Computed values

NbPdSi (Pnma), (110) surface, 9.7 Å film by PBEsol → density of states N(E) averaged over approximately E_F ± 0.2 eV 0.674 states/eV per atom
Pt2NiCu3 (C2/m), (100) surface, 15.6 Å film by r2SCAN-L → density of states N(E) averaged over approximately E_F ± 0.2 eV 0.665 states/eV per atom
(100) tetragonal Pt2Ni surface (I4/mmm, no. 139), 5.4 Å film by PBEsol → density of states N(E) averaged over approximately E_F ± 0.2 eV 1.633 states/eV per atom, spin polarization near the Fermi level -46.99 %, highest spin magnetic moment among all atomic sites 0.946 μB
(001) orthorhombic Ir2Si surface (Pnma, no. 62), 3.8 Å film by N12 → density of states N(E) averaged over approximately E_F ± 0.2 eV 1.220 states/eV per atom
(110) cubic MnRhSb surface (F-43m, no. 216), 4.2 Å film by PBEsol → density of states N(E) averaged over approximately E_F ± 0.2 eV 0.746 states/eV per atom, spin polarization near the Fermi level -37.81 %, highest spin magnetic moment among all atomic sites 3.769 μB
Ta2NbRu2Cu, (110) film, about 8 Å thick, with Ir for the outermost Ru by LDA → density of states N(E) averaged over approximately E_F ± 0.2 eV 0.744 states/eV per atom
(101) tetragonal BaRuP surface (P4/nmm, no. 129), 11.2 Å film by PBEsol → density of states N(E) averaged over approximately E_F ± 0.2 eV 0.774 states/eV per atom
(001) orthorhombic TiNb2Si6 surface (C222, no. 21), 13.1 Å film by HSE06 → density of states N(E) averaged over approximately E_F ± 0.2 eV 0.466 states/eV per atom
(001) tetragonal Hf2Ir surface (I4/mmm, no. 139), 15.6 Å film by r²SCAN → density of states N(E) averaged over approximately E_F ± 0.2 eV 0.706 states/eV per atom
(110) tetragonal TaW2Mo4 surface (I4mm, no. 107), 11.1 Å film by HSE06 (remark: doubtful) → density of states N(E) averaged over approximately E_F ± 0.2 eV 0.545 states/eV per atom
tetragonal Ni5SiSe2 (I4/mmm, no. 139) by rVV10 → density of states N(E) averaged over approximately E_F ± 0.2 eV 0.593 states/eV per atom, Voigt–Reuss–Hill shear modulus 40.74 GPa, isotropic Young's modulus in the Voigt–Reuss–Hill (VRH) scheme 100.3 GPa, C11 162.8 GPa, C12 39.57 GPa, C13 31.71 GPa
tetragonal CaLaCo4As4 (P4/mmm, no. 123) by PBEsol+SOC → density of states N(E) averaged over approximately E_F ± 0.2 eV 0.614 states/eV per atom, highest spin magnetic moment among all atomic sites 0.651 μB, maximum absolute site-resolved orbital moment m_orb 0.018 μB
(001) tetragonal U2RuC2 surface (I4/mmm, no. 139), 6.2 Å film by r²SCAN → density of states N(E) averaged over approximately E_F ± 0.2 eV 0.961 states/eV per atom, spin polarization near the Fermi level 91.64 %, highest spin magnetic moment among all atomic sites 1.107 μB
Mg4Sc5Al (P4/mmm) by HISS → density of states N(E) averaged over approximately E_F ± 0.2 eV 0.630 states/eV per atom
MgY4In3, slab cut parallel to the (100) plane, about 10 Å thick ({110} on the underlying cubic axes) by HSE06 → density of states N(E) averaged over approximately E_F ± 0.2 eV 0.551 states/eV per atom
(11-20) hexagonal ScZn2 surface (P6/mmm, no. 191), 4.3 Å film by r2SCAN+rVV10 → density of states N(E) averaged over approximately E_F ± 0.2 eV 1.039 states/eV per atom